DFT results

crystal & symmetry & system & functional & result \\
\hline
Ta$_{8}$MnMo & P$\bar{1}$, no. 2 & external pressure of 2.5 GPa & PBEsol & lowest optical phonon frequency at Γ (imaginary shown as negative) 110.0 cm-1 \\
iron platinum & P4/mmm, no. 123 & in the TaPt lattice & MACE-MPA-0 (machine-learned potential) & lowest optical phonon frequency at Γ (imaginary shown as negative) 70.67 cm-1 \\
LaCo$_{2}$Sn$_{2}$B & P4/mmm, no. 123 & - & HSE06 & lowest optical phonon frequency at Γ (imaginary shown as negative) 85.29 cm-1 \\
Li$_{2}$PdO$_{3}$ & C2/m, no. 12 & - & PBEsol & lowest optical phonon frequency at Γ (imaginary shown as negative) 180.2 cm-1; mean high-frequency relative permittivity 6.569; directionally averaged long-wavelength refractive index 2.563 \\
BaMgOS & P6$_{3}$mc, no. 186 & in the BaCdOS lattice & PBEsol+U & lowest optical phonon frequency at Γ (imaginary shown as negative) 46.00 cm-1; mean high-frequency relative permittivity 4.135; directionally averaged long-wavelength refractive index 2.033; Δn (n$_{e}$ − n$_{o}$) -0.096 \\
Au$_{4}$AgSn$_{3}$ & Pmm2, no. 25 & uniaxial strain ∥ [001]: +1% & PET-OMat-S (machine-learned potential) & lowest optical phonon frequency at Γ (imaginary shown as negative) 22.95 cm-1 \\
CaAuZn$_{2}$Si & I4mm, no. 107 & under uniaxial strain of -3.6% in the [100] direction, other dimensions fixed & HSE06 & lowest optical phonon frequency at Γ (imaginary shown as negative) 94.09 cm-1 \\
Ta$_{2}$S$_{5}$ & C2/c, no. 15 & - & SevenNet-l3i5+D3(BJ) (machine-learned potential) & lowest optical phonon frequency at Γ (imaginary shown as negative) 47.56 cm-1 \\
CsMgRhCl6 & P312 & - & BEEF-vdW & lowest optical phonon frequency at Γ (imaginary shown as negative) 41.99 cm-1 \\
CuGa$_{3}$P$_{2}$Te$_{2}$ & P$\bar{4}$m2, no. 115 & - & MACE-MPA-0 (machine-learned potential) & lowest optical phonon frequency at Γ (imaginary shown as negative) 49.24 cm-1 \\
Ca$_{2}$Y$_{2}$AgAuTe$_{6}$ & Amm2, no. 38 & under biaxial strain of +1% in the (001) plane & PBEsol & lowest optical phonon frequency at Γ (imaginary shown as negative) 14.75 cm-1 \\
ordered Zn$_{0.5}$Hg$_{0.5}$SnO$_{3}$ & R3, no. 146 & - & r2SCAN & lowest optical phonon frequency at Γ (imaginary shown as negative) 69.10 cm-1 \\